Simulation summary

A C atom (bonded to 3 F and C; C-F 1.31 to 1.42 Å, C-C 1.55 Å) of intact adsorbed hexafluoroacetylacetone (enol) on monoclinic HfO2(001) after fluorination, with 7.6 F atoms/nm² in bridge sites (areal coverage of 0.95 per square nanometer) was studied in PBEsol ΔSCF on r2SCAN+rVV10 geometries (remark: not checked against measurements; one of several forms of this termination; the surface is metastable, as it has a lower form; at best metastable, as a reacted form is lower), where its C 1s core-level shift (CLS) referenced to C in gas-phase hfacH bound to 3 F and C with bond lengths to heavy atoms of 1.34, 1.34, 1.34 and 1.52 Å equals -0.69 eV.

A titanium interstitial (Ti_i) in ordered GeSe0.75S0.25 [No. 2] (ordered alloy, Ti chemical potential of 0 eV with respect to elemental titanium) was studied in r2SCAN+rVV10 with HSE06 band edges (remark: a lower state may be missing; not checked against measurements), where its defect formation energy at the valence band maximum (q = -2) equals 3.00 eV and its energy of defect formation with the Fermi level at the gap centre equals 0.26 eV.